ωB97M-V/SMD//B3LYP-D4 with no outer waters gives [La(HO$_{2}$)$_{2}$(OH)(H$_{2}$O)$_{3}$] dissolved in water (roughly dodecahedral, singlet, ligand bound by 2 O and 2 OH, protonated at coordinated O ×2; ligand, in any protonation state: peroxide) a lowest Wiberg bond order from La to the ligand's O of 0.44, a highest Wiberg bond order from La to the ligand's O of 0.45, a Wiberg bond order from La to the ligand's OH of 0.21, a Wiberg bond order from La to hydroxide of 0.40, a lowest Wiberg bond order from La to water of 0.11 and a highest Wiberg bond order from La to water of 0.25.